Calculated properties

At the LDA level, the (11-20) rhombohedral Sc2Ag2C surface in R-3m (film 9.7 angstroms in thickness) shows a WF of 3.34 eV.
At the r²SCAN level, the (10-11) rhombohedral Zr6Mn7 surface in R-3m (film 4.2 angstroms in thickness) shows a WF of 3.33 eV.
At the r²SCAN level, the (010) monoclinic PtNiGe2 surface in P21/m (film 7.2 angstroms in thickness) shows a WF of 4.77 eV.
At the r²SCAN+rVV10 level, the (10-10) surface of PdSn in P63/mmc (7.1 Å film) shows a WF of 4.39 eV.
According to HSE06, the (11-20) hexagonal Ba3Sr surface in P-6m2 (film 4.3 angstroms in thickness) has a WF of 2.35 eV.
According to mBEEF, a N_Se center in a sheet of SbSeCl (substitution level 1/10) has a WF of 6.43 eV.
At the HSE06 level, the (100) orthorhombic CuSn2 surface in Pnma (film 10.7 angstroms in thickness) shows a WF of 4.36 eV.
According to GGA-PBEsol, a (001) thin film of yttrium hypocarbide (Y2C) (ca. 8 Å thick) has a WF of 2.84 eV.
At the GGA-PBEsol level, the (11-20) rhombohedral IrPt2Sn4 surface in R-3m (film 10.6 angstroms in thickness) shows a WF of 4.66 eV.
At the HSE06 level, the (11-20) hexagonal Sc2AsTe surface in P63/mmc (film 9.8 angstroms in thickness) shows a WF of 3.58 eV.
According to r²SCAN, the (101) surface of Y5Sc4Rh4 in I4/m (3.9 Å film) has a WF of 2.95 eV.
At the GGA-PBEsol level, the (100) tetragonal CoPtCu2 surface in I4/mmm (film 5.5 angstroms in thickness) shows a WF of 4.92 eV.
According to r²SCAN, the (101) tetragonal TaNb4Ga3 surface in I4/mcm (film 4.5 angstroms in thickness) has a WF of 4.15 eV.
At the HSE06 level, the (0001) surface of RhCo3 in P63/mmc (4.1 Å film) (remark: doubtful: the cells may be in different spin or electronic states, so their differences needn't come from the stated change) shows a WF of 4.47 eV.
At the GGA-PBEsol level, the (100) orthorhombic Fe2Co5Si surface in Pbam (film 7.2 angstroms in thickness) shows a WF of 4.34 eV.
At the r²SCAN level, the (001) orthorhombic TiMoSi surface in Pnma (film 12.0 angstroms in thickness) shows a WF of 4.45 eV.